Simulation summary

With rev-vdW-DF2, we obtain for an ordered monolayer of the carboxylic acid C13H26O2 (R-COOH → RCOO* + H*, R = dodecyl, H* on a surface anion) on bare m-HfO2(-111) surface (surface density 4.58 molecules per nm², 2 in each cell) a number of gauche defects in the chains of 0 per cell, an average number of bonds to the surface of 1.5 per molecule and an average length of the bonds between the molecule's oxygen and surface hafnium of 2.18 Å. Calculations on an ordered monolayer of the sulfonic acid C18H38O3S (R-SO3H → RSO3* + ½ H2, R = octadecyl) on adsorbate-free Cu(111) surface (surface density 5.21 molecules per nm², 2 in each cell) with rev-vdW-DF2 yield a number of gauche defects in the chains of 0 per cell, an average number of bonds to the surface of 2.5 per molecule and an average length of the bonds between the molecule's oxygen and surface copper of 2.09 Å.